First-principles data

At the HSE06 level, Sr_Al in tetragonal ordered AlSb0.5As0.5 in P-4m2, tetragonal (ordered phase of the alloy) shows a d_min(Sr–As), q = +1 of 2.95 Å, a magnitude of the Sr displacement from its lattice site for defect charge +1 of 0.65 Å, a d_min(Sr–As), q = 0 of 2.86 Å, a magnitude of the Sr displacement from its lattice site for defect charge 0 of 0.88 Å, a d_min(Sr–As), q = -1 of 2.89 Å and a magnitude of the Sr displacement from its lattice site for defect charge -1 of 0.65 Å.

At the r2SCAN level, an O atom (bonded to 1 In, 1 Ga and 2 Zn; 3.11 Å from the defect) at an O vacancy (charge +2; the missing O was bonded to 2 In, 1 Ga and 1 Zn; nearest metals Zn at 2.2 Å, Ga at 2.3 Å, In at 2.5 Å, In at 2.5 Å and Ga at 3.2 Å) in amorphous InGaZnO_x (In/Ga/Zn molar ratio 4/1/1) (remark: such values missed their lab check; a learned potential made the glass; includes a lasting rearrangement of the glass; the sign means little, as η is near 1) shows a ¹⁷O quadrupolar coupling constant C_Q of -2.86 MHz and an electric-field-gradient (EFG) asymmetry η of 0.98.

At the PBEsol on r²SCAN geometries level, Re_V in hexagonal AlV2C in P63/mmc, hexagonal (remark: not checked against measurements) shows a Re impurity formation energy, referenced to bulk Re and bulk V of 0.93 eV.

According to TASK on r²SCAN geometries, InAlP2:Mg (P-4m2, 12.5% of In sites, [Mg] = 1.4×10²¹ cm⁻³) (ordered alloy, neutral dopants in a periodic supercell, undoped r2SCAN lattice parameters, without SOC) (remark: not checked against measurements) has a depth of the Fermi level below the VBM of 0.268 eV and a depth of the Fermi level below the CBM of 2.896 eV.

According to RPBE + harmonic transition-state theory on rescaled rev-vdW-DF2 geometries and vibrations, diffusion of P toward the bulk at the stepped Ir(211) surface (P coverage 1.4 atoms/nm², from the most stable surface site to the most stable subsurface site up to 2.15 Å deep) (remark: not checked against measurements; the saddle leads to a state with a displaced host atom) has a log₁₀ k (T = 200 °C, k in s⁻¹) of -15.5, a log₁₀ k (T = 300 °C, k in s⁻¹) of -10.6 and a log₁₀ k (T = 400 °C, k in s⁻¹) of -7.2.

At the HSE06 level, a substitutional nitrogen impurity (N_O) in an amorphous oxide of In and Ga in the atomic ratio 1:5 (remark: a learned potential made the glass; not checked against measurements, and a related check on crystals missed) shows a std. dev. of the charge-state transition level ε(+1/-1) over sites of 0.34 eV and a σ[ε(+1/-1) − EV] over sites of 0.30 eV.

At the HSE06 level, a Si vacancy near the interface between SiO2 and relaxed Si0.75Ge0.25(001) (depth in Si0.75Ge0.25 = 7.9 Å relative to interface 1, first-shell neighbours 1×Ge, 3×Si) (remark: one site in one model; the defect moves or rebonds away from this site; this method missed its lab check; includes rebonding) shows a trap energy ET − Ev in Si0.75Ge0.25 band-edge reference, vertical transition 0 → -1 of 0.62 eV, an E(q = -1, geometry of q = 0) − E(q = -1, relaxed geometry) of 0.19 eV, a trap energy ET − Ev in Si0.75Ge0.25 band-edge reference, vertical transition -1 → 0 of 0.15 eV, an E(q = 0, geometry of q = -1) − E(q = 0, relaxed geometry) of 0.28 eV and a ΔQ (0/-1) of 11.8 amu^½ Å.

According to r2SCAN, an O atom (bonded to 4 In; 3.71 Å from the defect) at an O vacancy (charge +2; the missing O was bonded to 2 In and 2 Zn; nearest metals Zn at 2.1 Å, In at 2.4 Å, Zn at 2.5 Å, In at 2.7 Å and In at 3.2 Å) in amorphous indium-zinc oxide (2:1 In:Zn) (remark: not checked against measurements; a learned potential made the glass; without the cell's charged background, about 0.2 eV higher per unit of positive charge; with the core hole its sign may differ) has an initial-state O 1s core-level binding energy shift relative to the O average in the defect-free film of 0.28 eV and an O 1s BE shift (initial state only, same atom, defective minus pristine) of 0.16 eV.